DFT results

r2SCAN run on SrCaRh4As4 (P4/mmm), no spin finished: theoretical density = 7.26 g/cm^3, cohesive energy = 4.58 eV atom⁻¹, N(EF) = 0.64 per eV per atom
r2SCAN+rVV10 run on antiperovskite Ca3GeN finished: maximum on-site magnetic moment = 0.29 Bohr magnetons, saturation magnetization = 0.06 T, magnitude of the spin polarization at the Fermi level = 44 %, FM stabilisation energy against the most favourable competing order = 2 meV per magnetic atom
r2SCAN+rVV10 run on ThIrI (P4/nmm) finished: total magnetic moment per atom = 0.00 μB per atom
PBE run on LiBaAcTe3 (Cmcm) finished: theoretical density = 5.63 g/cm^3, energy relative to competing phases = 5 meV per atom, cohesive energy = 3.94 eV atom⁻¹
r2SCAN run on CaAgP (Pnma), gap: HSE06, wavelength: 589, thickness: 500 finished: calculated EP at the smallest direct gap = 1.01 eV
r2SCAN run on Li4Ni2CoAlO8 (P-1) finished: maximum on-site magnetic moment = 1.80 Bohr magnetons, saturation magnetization = 0.00 T, FM stabilisation energy against the most favourable competing order = -51.8 meV per magnetic atom
HSE06 run on Cs2AgAsBr6 (P4mm) finished: calculated minimum direct energy gap = 0.60 eV
r2SCAN+D4 run on GaOI (Pca21) finished: theoretical density = 4.89 g/cm^3, energy relative to competing phases = 45 meV per atom
r2SCAN+rVV10 run on Ca(OH)2·2H2O (Cm) finished: total magnetic moment per atom = 0.00 μB per atom
PBEsol run on triclinic CuWO4 finished: total magnetic moment per atom = 0.00 μB per atom
r2SCAN+rVV10 run on barite-type SrSO4 finished: formation energy = -2.49 eV atom⁻¹; vs measured: formation enthalpy -1453.1 kJ/mol, or -2.5101 eV/atom (298 K)
r2SCAN+rVV10 run on Ni5PbGeBi (I4mm) finished: total magnetic moment per atom = 0.04 μB per atom
r2SCAN run on Na5LaP8O24 (P422) finished: theoretical density = 3.08 g/cm^3, energy relative to competing phases = 13 meV per atom, cohesive energy = 5.26 eV atom⁻¹
PBE run on Ba2Be3O4Te (P63/mmc) finished: formation energy = -2.45 eV atom⁻¹
r2SCAN run on Hg2GaWO6 (Imm2), no spin finished: cell volume per atom = 13.6 Å³ per atom
r2SCAN+rVV10 run on U2PS (R-3m) finished: total magnetic moment per atom = 1.31 μB per atom
r2SCAN run on HfMoO5 (P21/c) finished: calculated band-gap energy = 2.83 eV
PBE run on Zr3Ta2Ir3 (P63/mcm) finished: theoretical density = 13.48 g/cm^3, cohesive energy = 7.82 eV atom⁻¹, N(EF) = 0.89 per eV per atom
PBE run on KCuTe (P63/mmc) finished: calculated minimum direct energy gap = 0.56 eV
r2SCAN run on K2WSe4 (Fd-3m) finished: formation energy = -0.86 eV atom⁻¹
G0W0@r2SCAN run on Rb2PtS2 (Immm), start: r²SCAN finished: minimum over k of Ec(k) − Ev(k) in r2SCAN-based G0W0 = 3.26 eV, Eg,dir − Eg (G0W0 on r2SCAN) = 0.49 eV
PBEsol run on CuAs2O6 (P-31m) finished: cell volume per atom = 9.9 Å³ per atom
r2SCAN run on LiTcPt2 (P-6m2) finished: total magnetic moment per atom = 0.00 μB per atom
HSE06 run on ZnBe3O4 (Pmn21) finished: calculated minimum direct energy gap = 6.38 eV, theoretical density = 4.11 g/cm^3, energy relative to competing phases = 53 meV per atom
PBE run on Gd2NiAu (Fm-3m) finished: cell volume per atom = 22.3 Å³ per atom
r2SCAN run on BiScO3 (R-3) finished: formation energy = -2.50 eV atom⁻¹
the Bethe-Salpeter equation (on r2SCAN's bands, from HSE06's gap) run on PbPtF6 (R-3), gap: HSE06 finished: energy of the lowest optically active exciton (with Eg from HSE06) = 3.81 eV
derived from HSE06 under pressure (with r2SCAN+rVV10's cells and pressures) run on Rb2LiRhBr6 (Fm-3m) finished: magnitude of the band gap volume deformation potential (HSE06) = 0.48 eV
PBE run on HfRuGe (Ima2) finished: calculated band-gap energy = 0.00 eV
HSE06 run on Rb2TlLuF6 (P21) finished: formation energy = -3.18 eV atom⁻¹
r2SCAN+U run on LaFeSiO5 (C2/c) finished: theoretical density = 5.15 g/cm^3, energy relative to competing phases = 24 meV per atom
r2SCAN run on LiMg2AlF8 (Cmm2) finished: cell volume per atom = 10.3 Å³ per atom